monoclinic VP2 (vanadium diphosphide) in C2/m, +0.8% [001] uniaxial strain by r2SCAN meta-GGA => longest distance from V to its first shell of neighbours 3.107 Å, mean transverse strain -0.149 %